{"compound": "Pt4CuSe8", "space_group": "R-3m", "system": "S substituting for Se (3-fold site), 1 in 16", "method": "r2SCAN meta-GGA", "length of lattice vector a [Å]": 7.391, "c [Å]": 17.96, "average distance from the dopant site to its 3 nearest neighbors [Å]": 2.421, "volume change per atom [%]": -0.436}
{"compound": "Ga₂CdSiAs₄", "space_group": "I4̄2m", "method": "vdW-DF-cx", "volume per atom [Å³ per atom]": 24.0}
{"compound": "ZrS", "space_group": "P4/nmm", "system": "Fe_Zr, 1 in 16", "method": "SCAN+rVV10", "remark": "doubtful: the cells may differ in a second way, such as a distortion that only some of them made, so their differences needn't come from the stated change", "average DOS within approximately ±0.4 eV of the Fermi level [states/eV per atom]": 0.475}
{"compound": "Mg₂SeI₂", "space_group": "R3̄m", "system": "nanosheet, 1 layer", "method": "rMS-RPBEl", "remark": "doubtful: it includes the strain energy of another functional's geometry", "formation energy [eV atom⁻¹]": -1.12}